Simulation summary

[LDA] AlVO₄ in F4̄3m, substitutional phosphorus on the oxygen site, 1-in-16 replacement: total magnetization of the cell = 1 μ_B, maximum atom-resolved spin moment = 0.865 μ_B